{"formula": "Mo2Ag2CoAl3", "sg": "P4mm", "xc": "DFT-HSE06", "density of states within about 0.2 eV of the Fermi level [states/eV per atom]": 0.390, "spin polarisation near the Fermi level [%]": -5.01, "largest spin moment on one atom [μB]": 2.392}
{"formula": "tetragonal intermetallic RuCo4", "sg": "I4/m", "xc": "DFT-PBEsol", "remark": "doubtful", "density of states within about 0.2 eV of the Fermi level [states/eV per atom]": 1.440, "spin polarisation near the Fermi level [%]": -13.76}
{"formula": "trigonal Hf3 S3 Se2 Te1", "sg": "P3m1", "xc": "r2SCAN+D3(BJ)", "density of states within about 0.2 eV of the Fermi level [states/eV per atom]": 0.158}
{"formula": "Zr2Ir2Zn", "sg": "P4/mbm", "xc": "DFT (LDA)", "density of states within about 0.2 eV of the Fermi level [states/eV per atom]": 0.808}
{"formula": "rhombohedral B4 Ga1 P5", "sg": "R3m", "case": "(0001) biaxial strain, ε = -1.5%", "xc": "AM05", "density of states within about 0.2 eV of the Fermi level [states/eV per atom]": 0.103}
{"formula": "A7 P", "sg": "R-3m", "case": "-3% biaxial strain in the (0001) plane, other dimensions held", "xc": "r2SCAN+D3(BJ)", "density of states within about 0.2 eV of the Fermi level [states/eV per atom]": 0.188, "mean Fermi velocity [10⁵ m/s]": 7.427, "energy relative to the unstrained cell [meV/atom]": 23.88, "mean in-plane stress, positive in tension [GPa]": -8.664}
{"formula": "tetragonal intermetallic MnPd", "sg": "P4/mmm", "case": "P = 12 GPa", "xc": "rVV10", "remark": "not the ground state; doubtful: the average over energy may be far from the value at the Fermi level itself, and can even change the other way", "density of states within about 0.2 eV of the Fermi level [states/eV per atom]": 0.579}
{"formula": "tetragonal intermetallic ZrPb", "sg": "I41/amd", "xc": "DFT-r2SCAN", "density of states within about 0.2 eV of the Fermi level [states/eV per atom]": 0.715, "mean Fermi velocity [10⁵ m/s]": 3.819}
{"formula": "tetragonal intermetallic W2Mo5", "sg": "I4/mmm", "xc": "vdW-DF3-opt1", "density of states within about 0.2 eV of the Fermi level [states/eV per atom]": 0.597}
{"formula": "orthorhombic intermetallic RhCu5", "sg": "Cmmm", "xc": "r2SCAN+SOC", "density of states within about 0.2 eV of the Fermi level [states/eV per atom]": 0.461}
{"formula": "tetragonal intermetallic CoAlSn", "sg": "I4mm", "xc": "MN15-L", "density of states within about 0.2 eV of the Fermi level [states/eV per atom]": 0.405, "mean Fermi velocity [10⁵ m/s]": 5.526}
{"formula": "trigonal intermetallic AuIn2SnBi", "sg": "P3m1", "case": "(0001) biaxial strain, ε = +1.5%", "xc": "SCAN+rVV10", "density of states within about 0.2 eV of the Fermi level [states/eV per atom]": 0.429, "energy relative to the unstrained cell [meV/atom]": 1.793, "mean in-plane stress, positive in tension [GPa]": 0.886}